Simulation summary

According to rev-vdW-DF2, trifluoramine (space group P63mc, hexagonal) has a density ρ of 1.90 g cm⁻³ and an energy above the lowest-energy combination of other phases of -474 meV/atom.
At the r2SCAN+rVV10 level, TiWO2(PO4)2 (space group P1, triclinic) shows a density ρ of 4.55 g cm⁻³, an energy above the lowest-energy combination of other phases of 12 meV/atom and an E_coh of 6.09 eV atom⁻¹.
At the r2SCAN level, Mg3Sn (space group Pm-3m) shows a density ρ of 3.60 g cm⁻³, an E_coh of 2.24 eV atom⁻¹ and a density of states at the Fermi level of 0.338 per eV per atom.
At the r2SCAN+rVV10 level, KNa3InBr5 (space group I4mm, tetragonal) shows a density ρ of 3.47 g cm⁻³ and an E_coh of 3.02 eV atom⁻¹.
At the r2SCAN+rVV10 level, epsilon-indium(II) selenide shows a density ρ of 5.47 g cm⁻³, an energy above the lowest-energy combination of other phases of -42 meV/atom and an E_coh of 3.33 eV atom⁻¹. Experimentally, InSe (phase not stated) has a density of 5.55 g/cm³.
At the r2SCAN level, ZrRuSi3 (space group I4mm) shows a density ρ of 5.78 g cm⁻³, an energy above the lowest-energy combination of other phases of 233 meV/atom, an E_coh of 5.69 eV atom⁻¹ and a density of states at the Fermi level of 0.48 per eV per atom.
According to r2SCAN, Ba2InAlO5 (space group P63/mmc, hexagonal) has a density ρ of 5.61 g cm⁻³, an energy above the lowest-energy combination of other phases of 18 meV/atom and an E_coh of 5.48 eV atom⁻¹.
At the r2SCAN level, Li2CaSi2 (space group I4/mmm, tetragonal) shows a density ρ of 1.87 g cm⁻³, an energy above the lowest-energy combination of other phases of 53 meV/atom, an E_coh of 3.28 eV atom⁻¹ and a density of states at the Fermi level of 0.23 per eV per atom.